lithium boride LiB15 (Imma, #74) by r2SCAN => ρλ product along the least favorable axis 313 ×10⁻¹⁶ Ω m²
Zr5PdBi3 (P63/mcm) by r2SCAN => ρλ product along the least favorable axis 46.6 ×10⁻¹⁶ Ω m²
Ba-Ni-Ga compound BaNiGa (P21/c, #14) by r2SCAN => ρλ product along the least favorable axis 42.0 ×10⁻¹⁶ Ω m²
strontium zinc arsenide SrZnAs2 (Pnma, #62) by r2SCAN => ρλ product along the least favorable axis 764 ×10⁻¹⁶ Ω m²
Y-Ni-Rh compound YNiRh2 (R-3m, #166) by r2SCAN => ρλ product along the least favorable axis 18.5 ×10⁻¹⁶ Ω m²
NaAg4Br6 (Amm2) by r2SCAN+rVV10 => ρλ product along the least favorable axis 232 ×10⁻¹⁶ Ω m²
titanium indium antimonide Ti6InSb2 (P-62m, #189) by r2SCAN => ρλ product along the least favorable axis 71.4 ×10⁻¹⁶ Ω m²
Fe-Ni-Pt compound FeNi4Pt7 (P-1, #2) by r2SCAN => ρλ product along the least favorable axis 12.9 ×10⁻¹⁶ Ω m², spin polarization of the current 39 %
lanthanum rhodium platinum phosphide La2RhPtP2 (P-6m2, #187) by r2SCAN => ρλ product along the least favorable axis 449 ×10⁻¹⁶ Ω m²
silver bismuth sulfide Ag3Bi8S13 (C2/m, #12) by r2SCAN+rVV10 => ρλ product along the least favorable axis 861 ×10⁻¹⁶ Ω m²
Mg-Ni-In compound Mg8NiIn5 (I-4, #82) by r2SCAN => ρλ product along the least favorable axis 24.1 ×10⁻¹⁶ Ω m²
Sr-Ag-In compound SrAg4In4 (I4/m, #87) by r2SCAN => ρλ product along the least favorable axis 23.3 ×10⁻¹⁶ Ω m²